Simulation summary

CoFe$_{3}$Nd$_{2}$Si$_{4}$ (space group P4/nmm) / r²SCAN / formation energy: -0.56 eV per atom
AlFeGa$_{2}$ (space group P-42$_{1}$m) / r²SCAN / density ρ: 5.98 g/cm3 / formation energy ΔE$_{cp}$ relative to the most competing phases: -3 meV atom⁻¹ / cohesive energy (E$_{coh}$): 3.63 eV per atom
I$_{6}$InNiTl (space group P-1) / r²SCAN+U / formation energy: -0.56 eV per atom
Gd$_{2}$O$_{5}$Zn$_{2}$ (space group R-3m) / r²SCAN / theoretical bandgap energy: 1.80 eV
Al$_{5}$Mn$_{3}$Y$_{4}$ (space group P-6m2) / r²SCAN / maximum on-site magnetic moment: 3.80 Bohr magnetons / J$_{s}$: 0.00 T / modulus of the electron spin polarization P(E$_{F}$): 0.00 % / ferromagnetic stabilization energy relative to the lowest competing magnetic order: -131 meV per magnetic atom
Al$_{2}$Fe$_{2}$Ge (1 0 7) (space group I4/mmm) / r²SCAN / vacuum work function: 4.24 eV
CuPtTa (space group Pnma) / r²SCAN / density ρ: 16.32 g/cm3 / formation energy ΔE$_{cp}$ relative to the most competing phases: 30 meV atom⁻¹ / cohesive energy (E$_{coh}$): 6.28 eV per atom / density of states at the Fermi energy: 0.40 per eV per atom
CuNiSi$_{2}$ (space group Pmmm) / r²SCAN / formation energy: -0.27 eV per atom
NO$_{5}$ScY$_{2}$Zr (space group P-6m2) / r²SCAN / bulk modulus: 171 GPa
C$_{2}$FIn$_{3}$ (space group P1) / r²SCAN / magnetic moment: 0.00 μB/atom
anti-bixbyite Mg$_{3}$N$_{2}$ / r²SCAN / density ρ: 2.74 g/cm3 / cohesive energy (E$_{coh}$): 3.86 eV per atom; vs expt.: density = 2.71 g/cm³ (cubic, 298 K), cohesive energy = 439.58 kcal/mol (0 K)
C$_{2}$LuMn (space group P6$_{3}$/mmc) / GGA-PBEsol / G-modulus: 131 GPa / Young's modulus: 317 GPa
B$_{2}$FeNb (space group Pnma) / GGA-PBEsol / bulk modulus: 284 GPa
MoNaO$_{6}$Si$_{2}$ (1 0 0) (space group P-1) / r²SCAN / surface energy γ: 1.34 J/m²
In$_{2}$N$_{3}$Y (space group Cmc2$_{1}$) / r²SCAN+rVV10 / magnetic moment: 0.00 μB/atom
Ta2BC (space group Cmcm), (101) surface / r²SCAN / vacuum work function: 3.98 eV